cubic gallium phosphide, copper dopant on a gallium site, N↑ − N↓ equivalent to 2 μB at q = 0 and 1 μB at q = -1; r²SCAN; mass-weighted displacement ΔQ between charge states 0 and -1 1.28 amu^½ Å; largest shift in atomic position between the relaxed 0 and -1 charge states 0.06 angstrom
amorphous Ga-Zn oxide (Ga:Zn = 1:2), Zn atom (neighbours O at 1.90, 2.00, 2.05 and 2.16 Å; nearest metal Zn at 2.78 Å; 5.09 Å from the defect) at an O vacancy holding one H (charge 0; as H on metal; the missing O was bonded to 1 Ga and 3 Zn; nearest metals Ga at 2.0 Å, Zn at 2.0 Å, Zn at 2.3 Å, Zn at 2.4 Å and Ga at 3.6 Å); HSE06 on r²SCAN geometries (remark: not checked against measurements; a learned potential made the glass; the isotropic part lacks core polarization; this form is never the stable one in HSE06); isotropic ⁶⁷Zn hyperfine coupling constant 7.3 MHz; principal ⁶⁷Zn hyperfine coupling constant of smallest magnitude 7.0 MHz; ⁶⁷Zn hyperfine principal value (intermediate in magnitude) 7.1 MHz; largest-magnitude principal value of the ⁶⁷Zn hyperfine tensor 7.7 MHz
the aqueous cleavage of the Si-O bond of Si(OSiH3)2(OH)-OH (a cluster model of SiO2) by F⁻ with NH4⁺, 3 further explicit waters, etchant at 1 mol/L, its parts already together, associative path; ωB97M-V/SMD//B3LYP-D4 (remark: this method missed its lab check); TS3 electronic energy referenced to the free reactants (Si-O bond-breaking and H-transfer step) -8.8 kJ mol⁻¹; ΔE_elec of the product complex vs. separated reactants -45.5 kJ mol⁻¹
bare TiN(100), one impact of a neutral 25 eV Ar atom, incident along the normal, aimed at a point 0.1 Å from the middle of the widest gap between the top atoms, on a line that passes 1.40 Å from N at the top and 1.58 Å from N at the top, slab at 0 K; PBEsol molecular dynamics (remark: not checked against measurements; one trajectory, not a mean); number of broken bonds remaining in the slab 0.00